{"compound": "gas-phase ion-pair formation e⁻ + BBr3(py) → BBr2(py)⁺ + Br⁻ + e⁻", "system": "py: pyridine", "method": "B2GP-PLYP-D3(BJ)//ωB97X-D3(BJ)", "remark": "not checked against measurements", "thermochemical threshold energy at 0 K [eV]": 5.75}